Computed values

## CaPt2AlSn (space group P4/nmm)
PET-MAD-S 1.6 (machine-learned potential) results
formation energy: -0.9 eV per atom

## Sc5Mn4Pd (space group P4/mmm)
BEEF-vdW results
remark: doubtful: it includes the strain energy of another functional's geometry
formation energy: -0.1 eV per atom

## Sb4MnSe8 (space group R-3m)
DFT (r2SCAN) results
formation energy: -0.3 eV per atom

## K3Ba6SbAs2O3 (space group C2/m)
DFT (r2SCAN) results
formation energy: -1.7 eV per atom

## PtPdAuGa (space group P4mm)
PET-OMAD-S (machine-learned potential) results
formation energy: -0.4 eV per atom

## Mn3Pd4 (space group C2/m)
PET-OMat-S (machine-learned potential) results
remark: not the ground state
formation energy: -0.1 eV per atom

## Zr4ZnC2Bi (space group P-6m2)
hybrid DFT (HSE06) results
remark: doubtful: it includes the strain energy of another functional's geometry
formation energy: -0.7 eV per atom

## TiRuPd2Si5 (space group P3m1)
WC results
remark: doubtful: it includes the strain energy of another functional's geometry
formation energy: -0.4 eV per atom